α-Al2O3 [R-3c], Ru on Al's site, charge +2, spin 3/2, about C3 symmetry, nucleus: O with 4 Al at 1.85 to 2.00 Å, 3.48 Å from the atom with the most spin, mean of 3 alike | HSE06 | smallest-magnitude principal value of the ¹⁷O hyperfine tensor: -0.10 MHz | oxygen-17 hyperfine interaction tensor eigenvalue with the middle absolute value: -0.14 MHz | oxygen-17 hyperfine interaction tensor eigenvalue farthest from zero: -1.82 MHz | core-polarisation term of the isotropic ¹⁷O HFCC: 0.27 MHz
monoclinic HfO2, N_i–Nb_Hf center, charge +1, spin 1/2, about C1 symmetry, nucleus: O with 2 Hf at 2.06 Å and 1 Nb at 2.10 Å, 2.6 Å from the atom with the most spin | HSE06 (remark: this charge is never the stable one) | smallest-magnitude principal value of the ¹⁷O hyperfine tensor: -2.91 MHz | oxygen-17 hyperfine interaction tensor eigenvalue with the middle absolute value: -3.10 MHz | oxygen-17 hyperfine interaction tensor eigenvalue farthest from zero: -17.0 MHz | core-polarisation term of the isotropic ¹⁷O HFCC: 3.59 MHz